Crystal  Space group  Method  Remark  Magnetic moment [μB/atom]
triclinic Cu1 F4 V1  P1  r²SCAN+U  the magnetic order is undecided  0.3
hexagonal C2 Hf3 Zn1  P63/mmc  DFT (r2SCAN)  -  0.0
BaBiS2F  Pmn21  r²SCAN+rVV10  -  0.0
Ta2Zn4N  P312  DFT (r2SCAN)  -  0.0
tetragonal tin(IV) sulfide (SnS2)  P42/nmc  r²SCAN+rVV10  -  0.0
orthorhombic Ru1 Si3 W2  Pnma  DFT (r2SCAN)  -  0.0
LaCuAl  P-62m  BEEF-vdW  -  0.0
triclinic La3 Na4 O24 Sr1 Ta2 V6  P1  DFT (r2SCAN)  -  0.2
trigonal Al2 O6 W1  P-31m  r²SCAN+U  -  0.0
trigonal Ge1 Hf2 O6  P-31c  DFT (r2SCAN)  -  0.0
Ag3NiNbO5  P-1  r²SCAN+U  the magnetic order is undecided  0.0
orthorhombic Al4 N5 Y1  Cmc21  DFT (r2SCAN)  -  0.0